Relaxed structures from a DFT study of Fe on Pt's site at the 1/2⟨110⟩ 60° dislocation in Pt (Fm-3m)

They can include metastable forms and reference structures, such as a clean host or a free molecule. Learned potentials proposed many of the starting structures, and made any amorphous part.

The defect in the dipole's cell (FePt629, net moment 4.5 μB), relaxed in PBEsol with the first 423 atoms held:
630
Lattice="42.2779 0 -0.6929 1.1936 27.1104 0.6847 0 0 8.3149" pbc="T T T"
Pt 19.886 1.14 -0.294
Pt 26.504 3.087 -0.287
Pt 40.86 10.074 -0.264
Pt 42.398 12.442 -0.335
Pt 14.929 1.365 -0.198
Pt 28.166 5.28 -0.194
Pt 23.306 5.441 -0.23
Pt 25.012 7.633 -0.173
Pt 39.349 7.726 -0.17
Pt 31.406 2.979 -0.138
Pt 41.211 3.319 -0.053
Pt 33.006 5.25 -0.098
Pt 37.839 5.403 -0.083
Pt 29.799 7.508 -0.136
Pt 34.577 7.553 -0.115
Pt 39.685 1.034 0.012
Pt 36.293 3.096 -0.031
Pt 6.497 8.136 0.16
Pt 19.104 19.406 0.208
Pt 3.283 10.302 0.276
Pt 1.832 7.935 0.397
Pt 19.376 26.111 0.375
Pt 3.902 3.552 0.641
Pt 0.425 5.613 0.55
Pt 2.385 1.282 0.67
Pt 5.384 5.79 0.67
Pt 7.409 1.505 0.841
Pt 42.799 23.824 0.782
Pt 39.347 25.862 0.753
Pt 22.359 1.022 1.047
Pt 17.409 1.259 1.143
Pt 24.053 3.176 1.091
Pt 40.049 12.33 1.115
Pt 41.607 14.702 1.062
Pt 12.444 1.446 1.191
Pt 28.954 3.017 1.151
Pt 19.124 3.394 1.151
Pt 9.064 3.68 1.159
Pt 30.59 5.237 1.244
Pt 25.738 5.352 1.16
Pt 20.866 5.542 1.173
Pt 15.929 5.752 1.247
Pt 27.405 7.556 1.227
Pt 22.625 7.728 1.214
Pt 41.734 7.829 1.162
Pt 38.498 9.97 1.181
Pt 33.849 3.011 1.324
Pt 14.135 3.605 1.255
Pt 35.419 5.313 1.308
Pt 40.266 5.507 1.277
Pt 10.762 5.854 1.346
Pt 32.19 7.507 1.269
Pt 36.963 7.631 1.253
Pt 17.899 7.949 1.26
Pt 13.284 8.148 1.343
Pt 19.616 10.17 1.302
Pt 37.2 0.908 1.405
Pt 42.171 1.156 1.377
Pt 38.747 3.204 1.353
Pt 8.763 8.133 1.436
Pt 14.958 10.408 1.369
Pt 21.236 12.392 1.36
Pt 16.558 12.638 1.411
Pt 2.049 26.11 1.411
Pt 7.009 26.345 1.436
Pt 10.299 10.499 1.458
Pt 11.866 12.784 1.473
Pt 18.149 14.861 1.467
Pt 13.451 15.044 1.499
Pt 8.742 15.061 1.545
Pt 15.062 17.283 1.539
Pt 10.327 17.362 1.539
Pt 7.154 19.589 1.536
Pt 3.893 21.74 1.505
Pt 8.726 21.892 1.52
Pt 5.439 24.047 1.453
Pt 5.625 10.413 1.583
Pt 7.17 12.741 1.56
Pt 4.032 14.919 1.631
Pt 5.595 17.263 1.58
Pt 2.381 19.417 1.591
Pt 16.719 19.502 1.596
Pt 11.931 19.631 1.558
Pt 13.566 21.857 1.617
Pt 10.327 24.161 1.561
Pt 4.186 8.041 1.68
Pt 0.937 10.184 1.742
Pt 2.468 12.557 1.679
Pt 0.869 17.07 1.684
Pt 18.426 21.693 1.653
Pt 20.14 23.853 1.695
Pt 15.229 24.049 1.711
Pt 21.849 25.993 1.715
Pt 11.971 26.372 1.709
Pt 16.908 26.219 1.792
Pt 2.878 5.714 1.933
Pt 1.406 3.435 2.005
Pt 4.893 1.414 2.082
Pt 41.839 25.987 2.124
Pt 6.46 3.672 2.175
Pt 42.273 19.314 2.337
Pt 42.398 12.442 2.437
Pt 19.886 1.14 2.478
Pt 9.943 1.492 2.474
Pt 26.504 3.087 2.484
Pt 21.594 3.28 2.498
Pt 23.306 5.441 2.541
Pt 40.859 10.074 2.507
Pt 14.929 1.365 2.573
Pt 31.406 2.979 2.634
Pt 16.637 3.508 2.587
Pt 28.166 5.28 2.577
Pt 18.411 5.65 2.59
Pt 8.079 5.824 2.644
Pt 29.799 7.508 2.636
Pt 25.012 7.633 2.599
Pt 39.349 7.726 2.602
Pt 20.252 7.835 2.617
Pt 36.293 3.096 2.741
Pt 41.211 3.319 2.719
Pt 11.615 3.668 2.662
Pt 33.006 5.25 2.674
Pt 37.839 5.403 2.688
Pt 13.394 5.828 2.683
Pt 34.577 7.553 2.657
Pt 15.576 8.061 2.684
Pt 21.955 10.049 2.667
Pt 17.285 10.295 2.717
Pt 39.685 1.034 2.783
Pt 11.017 8.177 2.773
Pt 12.629 10.482 2.798
Pt 18.898 12.518 2.77
Pt 14.214 12.732 2.826
Pt 2.986 23.939 2.84
Pt 4.534 26.236 2.789
Pt 6.497 8.136 2.932
Pt 7.97 10.47 2.898
Pt 9.519 12.784 2.899
Pt 15.803 14.967 2.87
Pt 11.096 15.078 2.904
Pt 17.423 17.193 2.923
Pt 7.96 17.331 2.938
Pt 12.695 17.344 2.923
Pt 4.767 19.512 2.939
Pt 9.541 19.634 2.925
Pt 1.466 21.637 2.916
Pt 6.312 21.83 2.886
Pt 11.142 21.902 2.95
Pt 7.883 24.131 2.87
Pt 9.486 26.403 2.935
Pt 3.283 10.302 3.048
Pt 4.817 12.664 3.001
Pt 6.387 15.004 2.968
Pt 3.231 17.173 3.01
Pt 19.104 19.406 2.98
Pt 14.325 19.58 2.967
Pt 15.994 21.783 3.035
Pt 12.779 24.121 3.044
Pt 1.679 14.814 3.077
Pt 17.681 23.958 3.103
Pt 19.376 26.111 3.147
Pt 1.832 7.935 3.169
Pt 14.443 26.308 3.173
Pt 0.425 5.613 3.322
Pt 2.385 1.282 3.441
Pt 3.902 3.552 3.412
Pt 5.385 5.79 3.442
Pt 39.347 25.862 3.524
Pt 7.409 1.505 3.613
Pt 42.799 23.824 3.553
Pt 22.359 1.022 3.818
Pt 41.607 14.702 3.833
Pt 17.409 1.259 3.915
Pt 28.954 3.017 3.923
Pt 24.053 3.176 3.863
Pt 19.124 3.394 3.923
Pt 9.064 3.68 3.931
Pt 25.738 5.352 3.931
Pt 20.866 5.543 3.944
Pt 41.734 7.829 3.933
Pt 40.049 12.33 3.886
Pt 12.444 1.446 3.963
Pt 14.135 3.605 4.027
Pt 30.59 5.237 4.016
Pt 40.266 5.507 4.048
Pt 15.929 5.752 4.018
Pt 32.19 7.507 4.04
Pt 27.405 7.556 3.998
Pt 36.963 7.631 4.025
Pt 22.625 7.728 3.986
Pt 17.9 7.949 4.032
Pt 38.498 9.97 3.953
Pt 42.171 1.156 4.149
Pt 33.849 3.011 4.096
Pt 38.747 3.204 4.125
Pt 35.419 5.313 4.079
Pt 10.763 5.854 4.118
Pt 13.284 8.148 4.114
Pt 19.616 10.17 4.074
Pt 14.958 10.408 4.14
Pt 21.236 12.392 4.132
Pt 37.2 0.908 4.177
Pt 8.763 8.133 4.208
Pt 10.299 10.499 4.23
Pt 16.558 12.638 4.183
Pt 11.866 12.784 4.245
Pt 18.149 14.861 4.239
Pt 5.439 24.047 4.225
Pt 2.049 26.11 4.182
Pt 7.009 26.345 4.208
Pt 7.17 12.741 4.331
Pt 13.451 15.044 4.271
Pt 8.742 15.061 4.316
Pt 15.062 17.283 4.311
Pt 10.327 17.362 4.311
Pt 7.153 19.589 4.308
Pt 11.931 19.631 4.33
Pt 3.893 21.74 4.277
Pt 8.726 21.892 4.292
Pt 10.327 24.161 4.332
Pt 5.625 10.413 4.355
Pt 2.468 12.557 4.45
Pt 4.032 14.919 4.403
Pt 5.595 17.263 4.352
Pt 2.381 19.417 4.362
Pt 16.719 19.502 4.367
Pt 18.426 21.693 4.425
Pt 13.566 21.857 4.389
Pt 4.186 8.041 4.452
Pt 0.937 10.184 4.514
Pt 0.869 17.07 4.456
Pt 20.14 23.853 4.467
Pt 15.229 24.049 4.482
Pt 21.849 25.992 4.487
Pt 11.971 26.372 4.48
Pt 16.908 26.219 4.564
Pt 2.878 5.714 4.705
Pt 1.406 3.435 4.777
Pt 4.894 1.414 4.854
Pt 6.46 3.672 4.947
Pt 41.839 25.987 4.895
Pt 42.273 19.314 5.109
Pt 19.886 1.14 5.25
Pt 9.943 1.492 5.246
Pt 42.398 12.442 5.208
Pt 14.929 1.365 5.345
Pt 26.504 3.087 5.256
Pt 21.594 3.28 5.27
Pt 28.166 5.28 5.349
Pt 23.306 5.441 5.313
Pt 40.859 10.074 5.279
Pt 31.406 2.979 5.406
Pt 16.638 3.508 5.359
Pt 11.615 3.668 5.433
Pt 33.006 5.25 5.445
Pt 18.412 5.65 5.362
Pt 8.079 5.824 5.416
Pt 29.799 7.508 5.408
Pt 25.012 7.633 5.37
Pt 34.577 7.553 5.428
Pt 39.349 7.726 5.373
Pt 20.252 7.835 5.389
Pt 21.955 10.049 5.439
Pt 36.293 3.096 5.513
Pt 41.211 3.319 5.491
Pt 37.839 5.403 5.46
Pt 13.394 5.828 5.455
Pt 15.576 8.061 5.456
Pt 11.017 8.177 5.545
Pt 17.285 10.295 5.489
Pt 18.898 12.518 5.542
Pt 39.685 1.034 5.555
Pt 12.629 10.482 5.569
Pt 14.214 12.732 5.597
Pt 15.803 14.967 5.641
Pt 2.986 23.939 5.612
Pt 7.883 24.131 5.642
Pt 4.534 26.236 5.56
Pt 6.497 8.136 5.703
Pt 7.97 10.47 5.67
Pt 9.519 12.784 5.67
Pt 6.387 15.004 5.739
Pt 11.096 15.078 5.675
Pt 17.423 17.193 5.695
Pt 7.96 17.331 5.71
Pt 12.695 17.344 5.695
Pt 4.767 19.512 5.711
Pt 9.541 19.634 5.697
Pt 14.325 19.58 5.739
Pt 1.465 21.637 5.688
Pt 6.312 21.83 5.658
Pt 11.142 21.902 5.722
Pt 9.486 26.403 5.706
Pt 3.283 10.302 5.819
Pt 4.817 12.664 5.772
Pt 1.679 14.814 5.848
Pt 3.231 17.173 5.782
Pt 19.104 19.406 5.751
Pt 15.994 21.783 5.807
Pt 12.779 24.121 5.815
Pt 1.832 7.935 5.94
Pt 17.68 23.958 5.875
Pt 19.376 26.111 5.919
Pt 14.443 26.308 5.944
Pt 0.425 5.613 6.093
Pt 2.385 1.282 6.213
Pt 3.902 3.552 6.184
Pt 5.385 5.79 6.213
Pt 42.799 23.824 6.325
Pt 39.347 25.862 6.296
Pt 7.409 1.505 6.384
Pt 22.359 1.022 6.59
Pt 24.053 3.176 6.634
Pt 41.607 14.702 6.605
Pt 17.409 1.259 6.687
Pt 12.444 1.446 6.735
Pt 28.954 3.017 6.695
Pt 19.124 3.394 6.695
Pt 9.064 3.68 6.702
Pt 25.738 5.352 6.703
Pt 20.866 5.543 6.716
Pt 41.734 7.829 6.705
Pt 38.498 9.97 6.725
Pt 40.049 12.33 6.658
Pt 14.135 3.605 6.798
Pt 30.59 5.237 6.788
Pt 40.266 5.507 6.82
Pt 15.929 5.752 6.79
Pt 32.19 7.507 6.812
Pt 27.405 7.556 6.77
Pt 36.963 7.631 6.797
Pt 22.625 7.728 6.758
Pt 17.9 7.949 6.803
Pt 19.616 10.17 6.846
Pt 37.2 0.908 6.948
Pt 42.171 1.156 6.921
Pt 33.849 3.011 6.867
Pt 38.747 3.204 6.897
Pt 35.419 5.313 6.851
Pt 10.762 5.854 6.889
Pt 13.284 8.148 6.886
Pt 14.958 10.408 6.912
Pt 21.236 12.392 6.904
Pt 8.763 8.133 6.98
Pt 10.299 10.499 7.002
Pt 16.558 12.638 6.954
Pt 11.866 12.784 7.017
Pt 18.149 14.861 7.011
Pt 13.451 15.044 7.042
Pt 3.893 21.74 7.048
Pt 5.439 24.047 6.996
Pt 2.049 26.11 6.954
Pt 7.009 26.345 6.979
Pt 5.625 10.413 7.126
Pt 7.17 12.741 7.103
Pt 8.742 15.061 7.088
Pt 5.595 17.263 7.123
Pt 15.062 17.283 7.083
Pt 10.327 17.362 7.083
Pt 2.381 19.417 7.134
Pt 16.719 19.502 7.139
Pt 7.153 19.589 7.08
Pt 11.931 19.631 7.101
Pt 8.726 21.892 7.063
Pt 10.327 24.161 7.104
Pt 4.186 8.041 7.224
Pt 2.468 12.557 7.222
Pt 4.032 14.919 7.174
Pt 0.869 17.07 7.227
Pt 18.426 21.693 7.196
Pt 13.566 21.857 7.16
Pt 20.14 23.853 7.239
Pt 0.937 10.184 7.286
Pt 15.229 24.049 7.254
Pt 21.849 25.992 7.259
Pt 16.908 26.219 7.336
Pt 11.971 26.372 7.252
Pt 1.406 3.435 7.549
Pt 2.878 5.714 7.477
Pt 4.893 1.414 7.625
Pt 6.46 3.672 7.718
Pt 41.839 25.987 7.667
Pt 42.273 19.314 7.88
Pt 9.943 1.492 8.018
Pt 21.594 3.28 8.042
Pt 16.637 3.508 8.131
Pt 18.411 5.65 8.134
Pt 11.615 3.668 8.205
Pt 8.079 5.824 8.187
Pt 13.393 5.828 8.227
Pt 20.252 7.835 8.16
Pt 15.576 8.061 8.227
Pt 21.955 10.049 8.211
Pt 11.017 8.177 8.317
Pt 17.285 10.295 8.261
Pt 12.629 10.482 8.341
Pt 18.898 12.518 8.314
Pt 4.533 26.236 8.332
Pt 7.97 10.47 8.442
Pt 14.214 12.732 8.369
Pt 9.519 12.784 8.442
Pt 15.803 14.967 8.413
Pt 11.096 15.078 8.447
Pt 6.312 21.83 8.429
Pt 2.986 23.939 8.384
Pt 7.883 24.131 8.414
Pt 4.817 12.664 8.544
Pt 6.387 15.004 8.511
Pt 17.423 17.193 8.467
Pt 7.96 17.331 8.482
Pt 12.695 17.344 8.467
Pt 4.767 19.512 8.483
Pt 9.541 19.634 8.468
Pt 14.325 19.58 8.511
Pt 1.465 21.637 8.46
Pt 11.142 21.902 8.493
Pt 9.485 26.403 8.478
Pt 1.679 14.814 8.62
Pt 3.231 17.173 8.554
Pt 15.994 21.783 8.578
Pt 17.68 23.958 8.647
Pt 12.779 24.121 8.587
Pt 14.443 26.308 8.716
Pt 24.828 0.914 -0.367
Pt 29.763 0.763 -0.281
Pt 39.258 14.589 -0.259
Pt 36.134 9.882 -0.16
Pt 37.696 12.228 -0.211
Pt 31.402 9.784 -0.119
Pt 26.669 9.852 -0.117
Pt 28.28 12.101 -0.078
Pt 32.985 12.089 -0.125
Pt 29.864 14.381 -0.052
Pt 34.555 14.409 -0.137
Pt 31.422 16.691 -0.052
Pt 34.723 0.799 -0.013
Pt 23.578 12.272 -0.045
Pt 25.171 14.497 0.01
Pt 20.491 14.74 0.061
Pt 26.773 16.731 0.051
Pt 22.112 16.963 0.119
Pt 28.467 18.988 0.051
Pt 31.036 21.23 0.051
Pt 23.83 19.185 0.16
Pt 25.822 21.381 0.17
Pt 20.869 21.592 0.249
Pt 27.615 23.523 0.163
Pt 29.298 25.681 0.239
Pt 32.677 23.457 0.272
Pt 22.615 23.739 0.269
Pt 24.329 25.874 0.277
Pt 34.325 25.64 0.585
Pt 36.346 21.348 0.761
Pt 37.83 23.591 0.782
Pt 41.306 21.53 0.871
Pt 27.293 0.823 1.028
Pt 39.892 19.209 1.015
Pt 38.44 16.846 1.14
Pt 35.34 12.141 1.225
Pt 36.907 14.484 1.192
Pt 35.204 19.008 1.244
Pt 32.244 0.736 1.261
Pt 29.035 9.797 1.27
Pt 33.769 9.81 1.253
Pt 24.306 9.941 1.271
Pt 30.633 12.068 1.288
Pt 25.927 12.168 1.323
Pt 32.208 14.358 1.297
Pt 33.745 16.68 1.29
Pt 27.515 14.406 1.368
Pt 22.83 14.615 1.423
Pt 29.093 16.656 1.398
Pt 30.692 18.943 1.386
Pt 24.442 16.839 1.475
Pt 19.773 17.083 1.526
Pt 26.149 19.072 1.51
Pt 28.351 21.293 1.499
Pt 30.122 23.447 1.536
Pt 21.476 19.298 1.577
Pt 33.656 21.31 1.572
Pt 23.323 21.484 1.602
Pt 25.102 23.623 1.602
Pt 26.811 25.764 1.622
Pt 31.786 25.639 1.727
Pt 35.268 23.469 2.024
Pt 36.836 25.729 2.112
Pt 40.325 23.708 2.188
Pt 38.851 21.429 2.258
Pt 24.828 0.913 2.404
Pt 40.789 16.961 2.446
Pt 29.761 0.762 2.49
Pt 39.258 14.589 2.512
Pt 37.531 19.104 2.492
Pt 36.133 9.881 2.612
Pt 32.988 12.072 2.649
Pt 37.695 12.227 2.561
Pt 34.553 14.405 2.634
Pt 36.092 16.736 2.606
Pt 31.402 9.777 2.654
Pt 26.668 9.853 2.654
Pt 28.279 12.095 2.695
Pt 23.579 12.272 2.726
Pt 29.863 14.356 2.722
Pt 31.422 16.641 2.737
Pt 34.721 0.796 2.758
Pt 25.169 14.497 2.783
Pt 20.491 14.74 2.833
Pt 26.765 16.729 2.826
Pt 28.447 18.979 2.843
Pt 32.931 19.004 2.758
Pt 30.97 21.249 2.839
Pt 22.111 16.962 2.891
Pt 23.824 19.184 2.935
Pt 25.803 21.38 2.943
Pt 27.604 23.518 2.936
Pt 20.865 21.592 3.021
Pt 32.655 23.444 3.045
Pt 22.612 23.738 3.041
Pt 29.291 25.68 3.014
Pt 24.328 25.873 3.049
Pt 34.314 25.633 3.355
Pt 36.348 21.347 3.531
Pt 41.306 21.53 3.641
Pt 37.828 23.591 3.553
Pt 27.292 0.824 3.799
Pt 39.89 19.209 3.785
Pt 38.439 16.845 3.91
Pt 32.244 0.736 4.032
Pt 29.035 9.796 4.043
Pt 33.769 9.811 4.027
Pt 24.306 9.941 4.042
Pt 35.34 12.142 3.997
Pt 36.907 14.484 3.962
Pt 35.212 19.004 4.02
Pt 30.633 12.066 4.062
Pt 25.927 12.169 4.096
Pt 27.515 14.407 4.141
Pt 32.208 14.359 4.067
Pt 33.745 16.682 4.072
Pt 22.831 14.616 4.195
Pt 29.094 16.659 4.17
Pt 30.689 18.947 4.214
Pt 24.444 16.842 4.25
Pt 19.773 17.084 4.298
Pt 26.158 19.075 4.28
Pt 21.478 19.299 4.349
Pt 28.347 21.292 4.277
Pt 33.674 21.308 4.338
Pt 30.117 23.441 4.316
Pt 23.324 21.485 4.376
Pt 25.102 23.623 4.375
Pt 26.81 25.764 4.394
Pt 31.784 25.637 4.497
Pt 35.275 23.473 4.795
Pt 36.839 25.73 4.882
Pt 38.855 21.428 5.03
Pt 40.326 23.708 4.959
Pt 24.829 0.913 5.176
Pt 40.789 16.961 5.217
Pt 29.762 0.763 5.261
Pt 37.696 12.228 5.333
Pt 39.258 14.589 5.284
Pt 37.533 19.105 5.266
Pt 31.403 9.783 5.427
Pt 26.669 9.853 5.426
Pt 36.134 9.882 5.384
Pt 32.985 12.088 5.422
Pt 34.554 14.409 5.405
Pt 36.098 16.738 5.377
Pt 34.724 0.799 5.529
Pt 28.28 12.101 5.467
Pt 23.578 12.272 5.497
Pt 29.865 14.377 5.496
Pt 31.421 16.686 5.527
Pt 25.171 14.498 5.555
Pt 20.491 14.741 5.604
Pt 26.777 16.734 5.601
Pt 28.481 18.996 5.646
Pt 32.9 19.026 5.565
Pt 31.045 21.224 5.624
Pt 22.113 16.964 5.663
Pt 23.833 19.187 5.707
Pt 25.823 21.382 5.718
Pt 27.613 23.523 5.71
Pt 20.869 21.592 5.793
Pt 32.677 23.454 5.816
Pt 22.615 23.739 5.813
Pt 29.298 25.679 5.785
Pt 24.329 25.874 5.821
Pt 34.325 25.641 6.126
Pt 36.357 21.349 6.303
Pt 37.835 23.592 6.324
Pt 41.306 21.53 6.414
Pt 27.294 0.825 6.571
Pt 39.892 19.209 6.558
Pt 36.907 14.485 6.734
Pt 38.441 16.846 6.683
Pt 32.247 0.738 6.804
Pt 29.036 9.799 6.814
Pt 33.768 9.815 6.798
Pt 24.306 9.94 6.814
Pt 30.633 12.078 6.833
Pt 35.34 12.144 6.768
Pt 32.206 14.384 6.84
Pt 33.76 16.684 6.837
Pt 35.206 19.011 6.789
Pt 25.924 12.162 6.867
Pt 27.514 14.406 6.911
Pt 29.114 16.699 6.943
Pt 22.831 14.615 6.966
Pt 24.445 16.841 7.019
Fe 30.678 18.952 6.958
Pt 28.403 21.313 7.048
Pt 19.773 17.084 7.069
Pt 26.162 19.075 7.05
Pt 21.478 19.3 7.12
Pt 33.688 21.323 7.115
Pt 23.332 21.486 7.146
Pt 30.15 23.447 7.083
Pt 25.108 23.625 7.146
Pt 26.814 25.767 7.166
Pt 31.794 25.643 7.269
Pt 35.284 23.477 7.567
Pt 40.326 23.708 7.731
Pt 36.843 25.732 7.655
Pt 38.854 21.429 7.803
Pt 40.79 16.961 7.989
Pt 37.53 19.107 8.037
Pt 36.099 16.739 8.151
Pt 32.896 19.021 8.264
